Simulation summary

Within optB88-vdW//r2SCAN+rVV10, WCl5 adsorbed on methylated amorphous SiO2 (a model of SiOCH), with 2.8 Si-CH3 and 1.4 OH per nm² (1.45 nm² cell) (remark: not checked against measurements; one patch of a glass that a learned potential made; the slab may have a lower form) is found to have a molecular ΔE$_{ads}$ (negative for binding) of -0.96 eV.